DFT results

When the reaction Rh(EtCp)(CO)2(g) + 37/4 O2(g) → Rh(s) + 7 CO2(g) + 2 CO(g) + 9/2 H2O(g) is calculated with ωB97M(2) with measured sublimation enthalpies (remark: the same calculation in ωB97M-V missed its lab check), the reaction enthalpy at 298 K is -38.83 eV.
When gaseous HfF4(SMe2)⁻ (doublet, in loosely held pieces, anion of: (dimethyl sulfide)tetrafluorohafnium) is calculated with ωB97X-D3(BJ), the Hirshfeld charge on the Hf atom is 0.68 e, the least positive Hirshfeld charge on one F atom is -0.34 e, the most positive Hirshfeld charge on one F atom is -0.32 e, the Hirshfeld spin population on the Hf atom is 0.01, the lowest Hirshfeld spin population on one F atom is 0.00 and the highest Hirshfeld spin population on one F atom is 0.01.
When an adlayer of CuCp on Al-terminated θ-CuAl2(001) (simulation cell of 1.46 nm² in the surface plane) is calculated with rev-vdW-DF2, the work function (4.8 per nm²) is 4.80 eV, the mean Bader charge per adsorbate (4.8 per nm²) is -0.86 e, the work function (5.5 per nm²) is 4.91 eV and the mean Bader charge per adsorbate (5.5 per nm²) is -0.78 e.
When randomly distributed Hf vacancies in Al3Hf in #139 (D0₂₂-type, defect concentration 25% on the hafnium sublattice, 6.2 per 100 sites overall) is calculated with r²SCAN on PBEsol geometries, the rough share of the projected density of states at the Fermi level (on Hf) is 66 % and the rough share of the projected density of states at the Fermi level (on Al) is 34 %.
When the etch step (*F)3(*O)2(*OH)HfF → the surface without it + HfF4(g) (HfF4 leaving; once the site has reacted with 4 HF) on clean surface of amorphous HfO2 (lateral cell area of 1.19 nm²) is calculated with ωB97M-V//r²SCAN+rVV10 (remark: not checked against measurements; one patch of a glass that a learned potential made), the reaction energy (to the separated products) is 4.20 eV.
We ran DD-RSH-CAM on Zn_Sc in ordered Sc0.125Al0.875N in #8 (atomically ordered alloy) (remark: this method missed its lab check) and found that its transition level above valence band (0/-1) is 1.66 eV and its transition level below conduction band (0/-1) is 4.35 eV.
When the reaction O-H* + Ru(EtCp)2 → O-Ru(EtCp)* + EtCpH (Ru(EtCp)2 = bis(ethylcyclopentadienyl)ruthenium) at a full inhibitor layer of aniline (bound by aniline + OH* → C6H6N* + H2O; 2.7 per nm²), less one molecule per cell, on non-crystalline TiO2 with 4.1 surface OH groups per square nanometer (lateral cell area: 1.46 nm²) is calculated with r²SCAN+rVV10 (remark: not checked against measurements; one patch of a glass that a learned potential made), the reaction energy (from the separated reactants to the adsorbed products) is -0.43 eV.
When the reaction [C6H6N]* + HfCl4 → Cl* + [C6H6N]HfCl3 at a full inhibitor layer of aniline (bound by aniline → C6H6N* + ½ H2; 4.3 per nm²) on clean NiAl(110) surface (0.92 nm² supercell, gas pressure 10 Pa) is calculated with transition-state theory on rev-vdW-DF2//r²SCAN+rVV10 (remark: not checked against measurements; a lower path may exist; from a constrained structure, not a true saddle; with estimated vibrations), the Arrhenius activation energy of the reaction from the adsorbed state (250 °C) is 2.00 eV, the log10 of the rate constant of the reaction from the adsorbed state in s⁻¹ (250 °C) is -6.8 and the log10 of the reaction probability per collision (250 °C) is -21.4.
We ran HSE06 on r²SCAN geometries on Si_As at the Ga core of the 90° Shockley partial dislocation in GaAs in #216 (Burgers vector 1/6⟨112⟩, line along ⟨110⟩, glide plane (111), core structure: glide set, with the double-period reconstruction, one defect per 16.0 Å of line) (remark: the same calculation in r2SCAN missed its lab check in Si; includes the potential of a charged line, which depends on the cell) and found that its binding energy to the dislocation (positive if they attract, Fermi level at mid-gap, charge +1 at the core and -1 in the bulk) is 0.13 eV and its binding energy to the dislocation (positive if they attract, charge -1) is 0.02 eV.
We ran ωB97X-D3(BJ) on gaseous SiCl(NMe2)2⁻ (singlet, anion of: chlorobis(dimethylamido)silicon) and found that its zero-point energy is 4.511 eV.
When a nearest-neighbor Hf_Si–Si_N pair in beta-Si3N4 (charge +3, Cs symmetry, local vibrational mode: the highest of 3 found about its light atoms, mainly a stretch of N-Si) is calculated with HSE06 at r²SCAN's lattice (remark: further local modes may be missing; may lie within the host's longitudinal optical band), the harmonic wavenumber is 1152 cm-1.
When a Cl atom (in Cl3Ge; bonded to Ge; one of 3 alike) of reacted GeCl4 (split into Cl3Ge (on Si) and Cl (on Si)) on Si(100)-(2×1), with one H on each dimer atom (coverage 0.85 per nm²) is calculated with PBEsol ΔSCF on r²SCAN+rVV10 geometries (remark: not checked against measurements; other products may be lower), the core-level Cl 2p3/2 binding-energy shift (relative to Cl bonded to Ge in gaseous GeCl4) is -2.87 eV.
When an isolated neutral Al–Ir atom pair (head-on impact, CM-frame energies, lowest electronic state obtained) is calculated with scalar-relativistic MP2 (remark: not checked against measurements; lacks spin-orbit coupling, which matters here), the distance of closest approach (at 1 eV) is 1.684 Å, the distance of closest approach (at 3 eV) is 1.619 Å, the distance of closest approach (at 10 eV) is 1.472 Å, the distance of closest approach (at 30 eV) is 1.278 Å and the distance of closest approach (at 100 eV) is 1.026 Å.
When an O atom (neighbours Ga at 1.83 Å (which has 4 O), Ga at 1.89 Å (4 O), In at 2.20 Å (6 O)) in low-density amorphous InGaZnO4 (5.53 g/cm³) (quenched structure 5, no defects) is calculated with r²SCAN ΔSCF (remark: not checked against measurements; a learned potential made the glass), the core-level O 1s binding-energy shift (relative to its element's mean in the defect-free film) is 0.09 eV.
We ran r²SCAN+rVV10 on one Fe atom on free-standing monolayer h-BN with a four-atom hole (one N and its three neighbours) (remark: not checked against measurements; leaving the opening costs more) and found that its barrier to pass through the sheet from where it lands is 0.06 eV.
We ran r²SCAN-D4/SMD//B3LYP-D4 on Ge-H bond oxidation by aqueous HO2⁻ (SiGe cluster model Ge(SiH3)2(OH)-H) (stepwise oxidation mechanism, 3 additional explicit waters, etchant concentration 1 mol/L) (remark: this method missed its lab check; the change with temperature is unreliable; ωB97M-V's barriers for Ge and SiGe are far above those from measured etch rates) and found that its log10 of the Eyring rate per bond in s⁻¹ (80 °C, 1 mol/L of etchant) is 0.8.
We ran LDA on r²SCAN+rVV10 geometries on an isolated slab with 6 metal-atom layers built from bulk ferroelectric Pca21 Hf0.5Zr0.5O2 in the (100) orientation (polar axis c, Hf and Zr in alternate planes, 1×2 cell, bare, doped with 1 La for Hf and 1 interstitial H per 51 Å² cell, dopants in the outermost cation layer at the face with the lower vacuum level before doping) (remark: the same calculation in r2SCAN+rVV10 missed its lab check; the doped film is only metastable) and found that its segregation energy from the film's middle (negative if favorable) is -2.455 eV per La.
We ran r²SCAN on interstitial O in amorphous In-Ga-Zn-O with an In:Ga:Zn atomic ratio of 3:1:1 (site geometry at q = 0: peroxide, O(1)–In 2.23, 2.26 Å, O(2)–In 2.08 Å, O(2)–Ga 2.14 Å) (remark: a learned potential made the glass; not checked against measurements, and a related check on crystals missed; a single hole may be bound too weakly; one site in one model) and found that its effective correlation energy U is -0.61 eV.
We ran DD-PBE0 on HSE06 geometries on C on O's site next to Mg on Si's site in alpha-quartz SiO2 in P3221 (charge -1, spin 1/2, about C1 symmetry, nucleus: O with 2 Si at 1.60 to 1.65 Å, 2.83 Å from the atom with the most spin) and found that its isotropic ¹⁷O hyperfine coupling a is -5.65 MHz, its axial ¹⁷O hyperfine coupling b (A∥ = a + 2b) is -1.32 MHz, its quadrupole coupling eQVzz/h of ¹⁷O is -6.05 MHz and its net spin on the atom (in its Voronoi cell) is 0.008 electrons.
When the gas-phase dissociative ionization e⁻ + SnHF2 → SnHF⁺ + F + 2 e⁻ is calculated with r²SCAN-D4//ωB97X-D3(BJ) (remark: not checked against measurements), the thermochemical threshold energy at 0 K is 12.93 eV.
When a Ga atom (neighbours O at 1.83, 1.83, 1.92 and 2.02 Å; nearest metal Zn at 2.89 Å; 2.49 Å from the defect) at an O vacancy (charge +2; the missing O was bonded to 1 In and 3 Ga; nearest metals Ga at 2.2 Å, In at 2.3 Å, Ga at 2.5 Å, Ga at 2.6 Å and Ga at 3.0 Å) in amorphous In-Ga-Zn oxide (In:Ga:Zn = 1:3:2) is calculated with LAK ΔSCF on r²SCAN geometries (remark: not checked against measurements; a learned potential made the glass; without the cell's charged background, about 0.2 eV higher per unit of positive charge), the core-level Ga 2p binding-energy shift (relative to its element's mean in the defect-free film) is 0.59 eV.
When the CH2C(O)O* + O* → CHC(O)O* + OH* step on the (10-11) surface of Ru is calculated with r²SCAN+rVV10//rev-vdW-DF2 (remark: not checked against measurements), the reaction energy (each species adsorbed separately) is 0.73 eV.
When a Si dangling bond (backed by three Si, a model of the Pb1 centre) near the interface of SiO2 on Si(001) (0.7 Å into the Si from interface 2) is calculated with HSE06 (remark: one site in one model; one charge is only metastable; this method failed its lab check), the transition level above valence band of Si (+1/0) is -0.14 eV, the transition level below conduction band of Si (+1/0) is 1.27 eV, the transition level above valence band of amorphous SiO2 (+1/0) is 3.72 eV and the transition level below conduction band of amorphous SiO2 (+1/0) is 3.75 eV.
We ran LDA on zinc blende AlN with Hf on 12.5% of the cation sites and compensating vacancies on 4.17% of the cation sites (stress-free, one quasi-random Al40Hf6N48 cell) (remark: not checked against measurements) and found that its energy relative to the wurtzite phase is 86.7 meV per formula unit.